[r²SCAN] Ba8SnO6 [I4/mmm]: incompressibility = 51 GPa
[r2SCAN+rVV10] In4SbAsP2 [I-42m]: incompressibility = 61 GPa
[r²SCAN] Ti2W2AlC3 [R-3m]: incompressibility = 253 GPa
[r2SCAN+rVV10] OsAsSe [P21/c]: incompressibility = 172 GPa